{"formula": "Ta", "sg": "Im-3m", "case": "randomly placed Sn atoms on Ta sites, 6.0 per 100 lattice sites", "xc": "PBEsol", "typical dNN(Sn–Sn) [Å]": 3.73, "typical distance d(Sn–Ta) to the closest Ta atom [Å]": 2.87, "typical dNN(Ta–Ta) [Å]": 2.80}